With r2SCAN meta-GGA, we obtain for ZrTi3N4 (Cmmm) (-1.6% biaxial strain in the (001) plane) an electronic density of states near the Fermi level (within about 0.2 eV) of 0.391 states/eV per atom, an energy relative to the unstrained structure of 9.878 meV atom⁻¹ and an average of the two in-plane principal stresses (tension taken as positive) of -9.703 GPa.
With GGA-PBE, we obtain for CdMgS₂ (No. 166) a lowest optical phonon frequency at Γ (imaginary shown as negative) of 108.1 1/cm, an orientationally averaged electronic relative permittivity ε_r,∞ of 6.886 and a n_∞ (orientational average) of 2.624.
With AM05, we obtain for an isolated sheet of PbTe₂Zn (in-plane ε_xx = ε_yy = -0.5%) a lowest optical phonon frequency at Γ (imaginary shown as negative) of 20.02 1/cm.
With GGA-PBE, we obtain for AlMnRuTa (No. 216) (ε_biax = -0.5% in the (001) plane) a magnetic moment per atom of 0.2 Bohr magnetons per atom.
Calculations on HfO₈Ti₃ (No. 12) (ε_biax = +1% in the (100) plane) with GFN1-xTB (tight binding) yield a calculated minimum direct band gap of 1.381 eV.
With GGA-PBEsol, we obtain for O₉Pb₃Ti₂Zr (No. 65) a formation energy from the elements of -2.4 eV/atom.
With GLLB-SC, we obtain for AsGa₂P (No. 156) a m_e* of 0.11 m_e.
Calculations on AsNb₃P₂ (No. 8) (Cm configuration, 42% heteroatomic pairs) with GGA-PBEsol yield a formation energy from the elements of -1.0 eV/atom.
Calculations on NaS₂Sm (No. 123) (ε_biax = -1.6% in the (001) plane) with GGA-PBE yield an out-of-plane strain normal to (001) of 0.384 %.
Calculations on face-centered cubic tantalum with GGA-PBEsol yield an electronic density of states near the Fermi level (within about 0.2 eV) of 1.201 states/eV per atom and a mean carrier speed at the Fermi energy of 5.737 10⁵ m/s.
Calculations on Mn2Fe4HgGe (R-3m) with r2SCAN meta-GGA (remark: not the ground state; doubtful: it includes the strain energy of another functional's geometry) yield a formation energy from the elements of 0.3 eV/atom.
With GGA-PBEsol, we obtain for Heusler Ni2MnSn (Fm-3m) a magnetic moment per atom of 1.0 Bohr magnetons per atom. In the lab, Ni2MnSn (Fm-3m) shows a saturation moment per atom of 1.02 μB.
Calculations on Al₃Ga₂N₆Sc (No. 156) with r2SCAN meta-GGA yield an elastic constant C13 of 106.8 GPa, an elastic constant C33 of 354.8 GPa, an elastic constant C44 of 68.55 GPa, a Voigt-Reuss-Hill Poisson ratio ν_VRH of 0.290, a polycrystalline P-wave velocity of 8.624 km/s and a polycrystalline shear wave velocity of 4.693 km/s.
With GGA-PBEsol, we obtain for FK₃Te (No. 221) a calculated band-gap energy of 2.5 eV.
Calculations on AlIn₅N₆ (No. 156) (ε_biax = -1.5% in the (0001) plane) with GGA-PBE yield an out-of-plane strain normal to (0001) of 1.019 %.
With GGA-PBEsol, we obtain for TaW2 (Fmmm) an electronic density of states near the Fermi level (within about 0.2 eV) of 0.461 states/eV per atom and a mean carrier speed at the Fermi energy of 7.594 10⁵ m/s.